First-principles data

N12 predicts that the (11-20) surface of KPtF6 (R-3) (3.7 Å film) (remark: doubtful: it includes the strain energy of another functional's geometry) has a surface energy of 0.03 J/m². vdW-DF2 predicts that the (11-20) surface of SrCaZn2Sn2 (P3m1) (9.3 Å film) (remark: doubtful: it includes the strain energy of another functional's geometry) has a surface energy of 0.72 J/m². r2SCAN+SOC gives the (100) face of TiNb₇ (I4/mmm, No. 139) (d_slab = 6.9 Å) (remark: doubtful: it includes the strain energy of another functional's geometry) a surface energy of 2.17 J/m². hybrid DFT (HSE06) predicts that the (11-20) face of HfTiNbN₃ (P3m1, No. 156) (d_slab = 4.6 Å) (remark: doubtful: it includes the strain energy of another functional's geometry) has a surface energy of 2.74 J/m².